BeO [P4₂/mnm]
functional: HSE12
calculated max. energy gap near EF: 9.717 eV
calculated energy separation between the highest filled and lowest empty states: 9.717 eV
expt.: BeO (P63mc): band gap = 10.6 eV

Mg₂Zn₄SSe₅ [P3m1]
functional: r2SCAN0
calculated max. energy gap near EF: 3.766 eV
calculated energy separation between the highest filled and lowest empty states: 3.766 eV

WSTe, In_W center (6-fold site) in a sheet, 1 out of 12
functional: DFT-HSE06
remark: doubtful
calculated max. energy gap near EF: 0.561 eV
calculated energy separation between the highest filled and lowest empty states: 0.561 eV

NaCaIrH₆ [F4̄3m], Ir_Na× center, 72-site supercell
functional: r2SCANh
calculated max. energy gap near EF: 2.220 eV
calculated energy separation between the highest filled and lowest empty states: 2.220 eV
total spin moment per cell: 2 μB
maximum local spin moment: 0.846 μB

pyrochlore-type In₂Si₂O₇
functional: DFT-HSE06
calculated max. energy gap near EF: 3.709 eV
calculated energy separation between the highest filled and lowest empty states: 3.709 eV

TlAsTe₂ [R3m], v_Te× center (site 2 of 2), 28-site supercell
functional: DFT-PBEsol
calculated max. energy gap near EF: 0.412 eV
calculated energy separation between the highest filled and lowest empty states: 0.000 eV
expt.: undoped TlAsTe2 (amorphous): optical gap = 0.62 eV (300 K)

NaLa2C3O9F [P-6m2], Si substituting for C (site 1 of 2), 1 in 9
functional: DFT-PBEsol
calculated max. energy gap near EF: 3.789 eV
calculated energy separation between the highest filled and lowest empty states: 3.789 eV

BaCuN [P1̄], P_N center (site 1 of 2), 1 out of 12
functional: HSE12+SOC
calculated max. energy gap near EF: 1.007 eV
calculated energy separation between the highest filled and lowest empty states: 1.007 eV

RuAsSe [P2₁], Ge_As center (site 1 of 2), 1 out of 12
functional: DFT-r2SCAN
calculated max. energy gap near EF: 0.929 eV
calculated energy separation between the highest filled and lowest empty states: 0.000 eV

Pb3Sn3Se2Te4 [Cm]
functional: DFT-HSE06
calculated max. energy gap near EF: 0.566 eV
calculated energy separation between the highest filled and lowest empty states: 0.566 eV

KAt [Fm-3m], neutral K vacancy, 32-atom cell
functional: r2SCAN+D3(BJ)
remark: doubtful: the moment doesn't fit the electron count, so bands are partly filled on this k-mesh
calculated max. energy gap near EF: 3.666 eV
calculated energy separation between the highest filled and lowest empty states: 0.000 eV

Y₂In₃Al₃N₈ [P4̄]
functional: DD-r2SCANH
calculated max. energy gap near EF: 2.622 eV
calculated energy separation between the highest filled and lowest empty states: 2.622 eV